compound  system  theory  remark  standard Gibbs energy change at 25 °C [kJ/mol]
the aqueous conversion of [BiCl(H2O)7]²⁺ (dodecahedral, singlet) to [BiCl(H2O)6]²⁺ (pentagonal bipyramidal, singlet)  balanced by liquid water  ωB97M-V/SMD//B3LYP-D4 with no outer waters  not checked against measurements  12.3
aqueous conversion of [FeF3(OH)(H2O)2]⁻ (distorted octahedral, sextet) to [FeF3(OH)]⁻ (tetrahedral, sextet)  water in the balanced reaction taken as liquid  PBE0-D3(BJ)/SMD//B3LYP-D4 with no outer waters  not checked against measurements  -28.7
the aqueous conversion of [Cu(C2H3O2)2]⁻ (linear, singlet, ligand bound by 2 carboxyl O) to [Cu(C2H3O2)2(H2O)]⁻ (T-shaped, singlet, ligand bound by 2 carboxyl O)  balanced by liquid water; ligand, in any protonation state: acetate  r2SCAN-D4/SMD//B3LYP-D4 with no outer waters  not checked against measurements  20.5
the aqueous conversion of [ZnBr(H2O)5]⁺ (octahedral, singlet) to [ZnBr(H2O)4]⁺ (trigonal bipyramidal, singlet)  balanced by liquid water  LC-ωPBE-D3(BJ)/SMD//B3LYP-D4 with no outer waters  not checked against measurements  -7.7
aqueous conversion of [Ga(HCO3)(OH)(H2O)4]⁺ (octahedral, singlet, ligand bound by 1 O, protonated at O) to [Ga(CO3)(H2O)4]⁺ (octahedral, singlet, ligand bound by 2 O)  balanced by liquid water; ligand, in any protonation state: carbonate  ωB97M-V/SMD//B3LYP-D4 with no outer waters  not checked against measurements  12.0
aqueous conversion of [Sn(H2O)5]²⁺ (roughly square pyramidal, singlet) to [Sn(H2O)4]²⁺ (seesaw, singlet)  water in the balanced reaction taken as liquid  LC-ωPBE-D3(BJ)/SMD//B3LYP-D4 with no outer waters  not checked against measurements  -0.4
the aqueous conversion of [GaF3(OH)(H2O)2]⁻ (octahedral, singlet) to [GaF3(OH)(H2O)]⁻ (trigonal bipyramidal, singlet)  balanced by liquid water  r2SCAN-D4/SMD//B3LYP-D4 with no outer waters  not checked against measurements  -19.6
aqueous conversion of HP2O7³⁻ (singlet, protonated at phosphoryl O) to HP2O7³⁻ (singlet, closed by a hydrogen bond from an acidic OH to another of its oxygens, protonated at phosphoryl O)  ligand, in any protonation state: pyrophosphate  PBE0-D3(BJ)/SMD//B3LYP-D4 with no outer waters  not checked against measurements  -18.2
aqueous conversion of [Ce(NH2O)(H2O)6]²⁺ (distorted dodecahedral, doublet, ligand bound by 1 O on N and 1 amine N) to [Ce(NH2OH)(OH)(H2O)6]²⁺ (square antiprismatic, doublet, ligand bound by 1 O on N, protonated at amine N)  balanced by liquid water; ligand, in any protonation state: hydroxylamine  r2SCAN-D4/SMD//B3LYP-D4 with no outer waters  not checked against measurements; Ce's f orbital was held fixed, which can move it by several kJ/mol  9.5
aqueous conversion of [Ca(OH)(H2O)6]⁺ (capped trigonal prismatic, singlet) to [Ca(OH)(H2O)5]⁺ (octahedral, singlet)  water in the balanced reaction taken as liquid  PBE0-D3(BJ)/SMD//B3LYP-D4 with no outer waters  not checked against measurements  -4.0
aqueous conversion of [Cu(C2H4NO2)(H2O)] (T-shaped, singlet, ligand bound by 1 amine N and 1 carboxyl O) to [Cu(C2H4NO2)(H2O)3] (tetrahedral, singlet, ligand bound by 1 amine N)  balanced by liquid water; ligand, in any protonation state: glycinate  ωB97M-V/SMD//B3LYP-D4 with 12 explicit outer waters and a learned potential's vibrations  not checked against measurements; unsure by about 10 kJ/mol  19.0
aqueous conversion of [Bi(NH3)2(H2O)6]³⁺ (dodecahedral, singlet) to [Bi(NH3)2(H2O)4]³⁺ (pentagonal pyramidal, singlet)  water in the balanced reaction taken as liquid  r2SCAN-D4/SMD//B3LYP-D4 with no outer waters  not checked against measurements  8.9
aqueous conversion of [WO2(C3H2O4)(OH)2]²⁻ (distorted octahedral, singlet, ligand bound by 2 carboxyl O) to [WO3(C3H2O4)]²⁻ (trigonal bipyramidal, singlet, ligand bound by 2 carboxyl O)  balanced by liquid water; ligand, in any protonation state: malonate  LC-ωPBE-D3(BJ)/SMD//B3LYP-D4 with no outer waters  not checked against measurements  15.3
aqueous conversion of [Cu(C7H3NO4)(H2O)]⁻ (distorted T-shaped, singlet, ligand bound by 1 carboxyl O and 1 ring N) to [Cu(C7H3NO4)(H2O)]⁻ (square planar, singlet, ligand bound by 2 carboxyl O and 1 ring N)  ligand, in any protonation state: dipicolinate  r2SCAN-D4/SMD//B3LYP-D4 with no outer waters  not checked against measurements  -3.9
the aqueous conversion of [Fe(C3H11N2)(OH)(H2O)4]³⁺ (octahedral, sextet, ligand bound by 1 amine N, protonated at amine N) to [Fe(C3H11N2)(OH)(H2O)3]³⁺ (trigonal bipyramidal, sextet, ligand bound by 1 amine N, protonated at amine N)  balanced by liquid water; ligand, in any protonation state: 1,3-diaminopropane  LC-ωPBE-D3(BJ)/SMD//B3LYP-D4 with no outer waters  not checked against measurements  19.9
the aqueous conversion of [Co(C6H4O2)(H2O)4] (octahedral, quartet, ligand bound by 2 phenolic O) to [Co(C6H5O2)(OH)(H2O)2] (trigonal bipyramidal, quartet, ligand bound by 1 phenolic O and 1 phenolic OH, protonated at coordinated phenolic O)  balanced by liquid water; ligand, in any protonation state: catecholate  ωB97M-V/SMD//B3LYP-D4 with no outer waters  not checked against measurements  14.4
aqueous conversion of [Sr(HPO4)(H2O)7] (square antiprismatic, singlet, ligand bound by 1 phosphoryl O, protonated at phosphoryl O) to [Sr(HPO4)(H2O)6] (pentagonal bipyramidal, singlet, ligand bound by 1 phosphoryl O, protonated at phosphoryl O)  balanced by liquid water; ligand, in any protonation state: phosphate  PBE0-D3(BJ)/SMD//B3LYP-D4 with no outer waters  not checked against measurements  5.4
aqueous conversion of [Fe(C2H6O2)(H2O)4]³⁺ (octahedral, sextet, ligand bound by 2 alcohol OH, protonated at coordinated alcohol O ×2) to [Fe(C2H6O2)(H2O)5]³⁺ (octahedral, sextet, ligand bound by 1 alcohol OH, protonated at alcohol O and coordinated alcohol O)  balanced by liquid water; ligand, in any protonation state: ethylene glycol  ωB97M-V/SMD//B3LYP-D4 with no outer waters  not checked against measurements  0.8
aqueous conversion of [CeF3(H2O)5]⁺ (dodecahedral, singlet) to [CeF3(H2O)4]⁺ (pentagonal bipyramidal, singlet)  water in the balanced reaction taken as liquid  PBE0-D3(BJ)/SMD//B3LYP-D4 with no outer waters  not checked against measurements  -4.0
aqueous conversion of [PbCl(H2O)3]⁺ (distorted seesaw, singlet) to [PbCl(H2O)4]⁺ (square pyramidal, singlet)  water in the balanced reaction taken as liquid  PBE0-D3(BJ)/SMD//B3LYP-D4 with no outer waters  not checked against measurements  6.5
aqueous conversion of [Cd(C3H2O4)(H2O)6] (distorted capped trigonal prismatic, singlet, ligand bound by 1 carboxyl O) to [Cd(C3H2O4)(H2O)5] (octahedral, singlet, ligand bound by 1 carboxyl O)  balanced by liquid water; ligand, in any protonation state: malonate  r2SCAN-D4/SMD//B3LYP-D4 with no outer waters  not checked against measurements  -5.0
aqueous conversion of [Ti(C6H11NO4)(OH)2] (distorted octahedral, singlet, ligand bound by 1 alcohol O, 1 alcohol OH, 1 amine N and 1 carboxyl O, protonated at coordinated alcohol O) to [Ti(C6H10NO4)(OH)(H2O)] (octahedral, singlet, ligand bound by 2 alcohol O, 1 amine N and 1 carboxyl O)  balanced by liquid water; ligand, in any protonation state: bicinate  r2SCAN-D4/SMD//B3LYP-D4 with no outer waters  not checked against measurements  1.5
the aqueous conversion of [MoO2(OH)(H2O)3]⁺ (distorted octahedral, singlet) to [MoO2(OH)(H2O)2]⁺ (trigonal bipyramidal, singlet)  balanced by liquid water  ωB97M-V/SMD//B3LYP-D4 with no outer waters  not checked against measurements  20.5
aqueous conversion of [Cu(C2H3N3)(H2O)5]²⁺ (octahedral, doublet, ligand bound by 1 ring N, protonated at ring N) to [Cu(C2H3N3)(H2O)4]²⁺ (square pyramidal, doublet, ligand bound by 1 ring N, protonated at ring N)  balanced by liquid water; ligand, in any protonation state: 1,2,3-triazole  PBE0-D3(BJ)/SMD//B3LYP-D4 with no outer waters  not checked against measurements  5.8
conversion of singlet distorted octahedral [NbO(NH3)(OH)3(H2O)] to singlet trigonal bipyramidal [NbO(NH3)(OH)3] in aqueous solution  water in the balanced reaction taken as liquid  PBE0-D3(BJ)/SMD//B3LYP-D4 with no outer waters  not checked against measurements  -4.8
aqueous conversion of [La(C2H6O7P2)(H2O)6]⁺ (square antiprismatic, singlet, ligand bound by 2 phosphoryl O, protonated at alcohol O and phosphoryl O ×2) to [La(C2H6O7P2)(H2O)6]⁺ (dodecahedral, singlet, ligand bound by 2 phosphoryl O, protonated at alcohol O and phosphoryl O ×2)  ligand, in any protonation state: 1-hydroxyethane-1,1-diphosphonate  ωB97M-V/SMD//B3LYP-D4 with no outer waters  not checked against measurements  1.7
aqueous conversion of [Co(C2H3N3)(H2O)5]²⁺ (octahedral, quartet, ligand bound by 1 ring N, protonated at ring N) to [Co(C2H3N3)(H2O)4]²⁺ (trigonal bipyramidal, quartet, ligand bound by 1 ring N, protonated at ring N)  balanced by liquid water; ligand, in any protonation state: 1,2,3-triazole  PBE0-D3(BJ)/SMD//B3LYP-D4 with no outer waters  not checked against measurements  15.6
the aqueous conversion of [B(C3H3O4)(OH)2(H2O)] (tetrahedral, singlet, ligand bound by 1 carboxyl O, protonated at carboxyl O) to [B(C3H3O4)(OH)2] (trigonal planar, singlet, ligand bound by 1 carboxyl O, protonated at carboxyl O)  balanced by liquid water; ligand, in any protonation state: malonate  LC-ωPBE-D3(BJ)/SMD//B3LYP-D4 with no outer waters  not checked against measurements  -13.1
reaction [InF4(H2O)2]⁻ (octahedral, singlet) → [InF4(H2O)]⁻ (trigonal bipyramidal, singlet) in water  water in the balanced reaction taken as liquid  LC-ωPBE-D3(BJ)/SMD//B3LYP-D4 with no outer waters  not checked against measurements  4.9
aqueous conversion of [Ga(C2H7NO)(H2O)4]³⁺ (octahedral, singlet, ligand bound by 1 alcohol OH and 1 amine N, protonated at coordinated alcohol O) to [Ga(C2H7NO)(H2O)5]³⁺ (octahedral, singlet, ligand bound by 1 amine N, protonated at alcohol O)  balanced by liquid water; ligand, in any protonation state: ethanolamine  ωB97M-V/SMD//B3LYP-D4 with no outer waters  not checked against measurements  14.7
the aqueous conversion of [Ge(C2H4NO2)(OH)3(H2O)] (distorted octahedral, singlet, ligand bound by 1 amine N and 1 carboxyl O) to [Ge(C2H5NO2)(OH)4] (trigonal bipyramidal, singlet, ligand bound by 1 carboxyl O, protonated at amine N)  balanced by liquid water; ligand, in any protonation state: glycinate  r2SCAN-D4/SMD//B3LYP-D4 with no outer waters  not checked against measurements  1.0
aqueous conversion of [CeF4(OH)(H2O)]²⁻ (octahedral, doublet) to [CeF4(OH)]²⁻ (trigonal bipyramidal, doublet)  water in the balanced reaction taken as liquid  LC-ωPBE-D3(BJ)/SMD//B3LYP-D4 with no outer waters  not checked against measurements  -9.1